{"formula": "Ba2La2Cr4O11", "sg": "Cmmm, #65", "xc": "PBE+U", "largest spin moment on one atom [μB]": 2.890}
{"formula": "EuRu2GaAs", "sg": "I4mm, #107", "case": "biaxial ε_∥ = +0.75%, (001) plane", "xc": "PBE", "largest spin moment on one atom [μB]": 6.478, "energy relative to the unstrained cell [meV/atom]": 0.770, "mean in-plane stress, positive in tension [GPa]": 1.161}
{"formula": "Fe2IrPd", "sg": "P4/mmm, #123", "case": "biaxial ε_∥ = +1.6%, (001) plane", "xc": "revPBE", "largest spin moment on one atom [μB]": 2.988}
{"formula": "GdNiGe3", "sg": "P2/m", "xc": "PBE+U", "largest spin moment on one atom [μB]": 6.910}
{"formula": "La2ScFeO6", "sg": "P4/mmm", "case": "at 6 GPa", "xc": "PBE", "remark": "doubtful", "largest spin moment on one atom [μB]": 2.029}
{"formula": "MgCr3Ni4O12", "sg": "Im-3, #204", "xc": "PBE+U", "largest spin moment on one atom [μB]": 2.950}
{"formula": "SrGd2Al2O7", "sg": "I4/mmm, #139", "xc": "PBE+U", "largest spin moment on one atom [μB]": 6.840}
{"formula": "Mn3Sn3GeO8", "sg": "P1", "xc": "r²SCAN", "largest spin moment on one atom [μB]": 4.460}